Calculated properties

Task: estimate the Boltzmann equation in r²SCAN+U result for zircon-type VLaO$_4$.
Answer: share of the lattice thermal conductivity that is tunnelling between modes at 600 K by the Boltzmann equation in r2SCAN+U 10.52 %, ratio of the best direction's lattice thermal conductivity to the worst's at 600 K by the Boltzmann equation in r2SCAN+U 1.41, lattice thermal conductivity in its worst direction at 600 K by the Boltzmann equation in r2SCAN+U 3.57 W/(m K), mean width of the phonons, as a share of their frequency, at 600 K by the Boltzmann equation in r2SCAN+U 4.42 % and mean lattice thermal conductivity in r2SCAN+U at 600 K 4.05 W/(m K)